At the OFR2 level, the tetragonal NiZnAs(001) surface (space group P4/nmm) (5.5 Å film) shows a density of states within about 0.2 eV of the Fermi level of 0.806 states/eV per atom.